rhombohedral LaAgTi2O6 (R32, #155) / G0W0@r2SCAN, before the exciton / calculated QP gap E_g (G₀W₀, no e–h interaction) 3.18 eV
monoclinic zirconium molybdate (C2/m, #12) / G0W0@r2SCAN, before the exciton / calculated QP gap E_g (G₀W₀, no e–h interaction) 4.81 eV
monoclinic (B3P4H16)(BF4) (Cm, #8) / G0W0@r2SCAN, before the exciton / calculated QP gap E_g (G₀W₀, no e–h interaction) 8.59 eV
monoclinic hafnium oxide / G0W0@r2SCAN, before the exciton / calculated QP gap E_g (G₀W₀, no e–h interaction) 6.20 eV
Li5Nb5WO18 (P1) / G0W0@r2SCAN, before the exciton / calculated QP gap E_g (G₀W₀, no e–h interaction) 5.97 eV
MgZn2Al3Sb3Te3 (P21) / G0W0@r2SCAN, before the exciton / calculated QP gap E_g (G₀W₀, no e–h interaction) 2.53 eV
PbSi2O6 (P-31m) / G0W0@r2SCAN, before the exciton / calculated QP gap E_g (G₀W₀, no e–h interaction) 3.27 eV
orthorhombic ZnIrSbS2 (Pca2_1, #29) / G0W0@r2SCAN, before the exciton / calculated QP gap E_g (G₀W₀, no e–h interaction) 2.09 eV
monoclinic CaGeSe2 (Pm, #6) / G0W0@r2SCAN, before the exciton / calculated QP gap E_g (G₀W₀, no e–h interaction) 1.25 eV
monoclinic Si3O6S (Cm, #8) / G0W0@r2SCAN, before the exciton / calculated QP gap E_g (G₀W₀, no e–h interaction) 4.20 eV
Si3O6Se (Cm) / G0W0@r2SCAN, before the exciton / calculated QP gap E_g (G₀W₀, no e–h interaction) 4.18 eV
Mg2W3O8 (P63mc) / G0W0@r2SCAN, before the exciton / calculated QP gap E_g (G₀W₀, no e–h interaction) 3.43 eV
triclinic (Se2S2)(SO3F)2 (P-1, #2) / G0W0@r2SCAN, before the exciton / calculated QP gap E_g (G₀W₀, no e–h interaction) 3.56 eV
InGa2N3 (Cmc21) / G0W0@r2SCAN, before the exciton / calculated QP gap E_g (G₀W₀, no e–h interaction) 2.11 eV
monoclinic Si3O6At (C2/m, #12) / G0W0@r2SCAN, before the exciton / calculated QP gap E_g (G₀W₀, no e–h interaction) 4.15 eV
GeSe2S8O18F6 (P-1) / G0W0@r2SCAN, before the exciton / calculated QP gap E_g (G₀W₀, no e–h interaction) 4.70 eV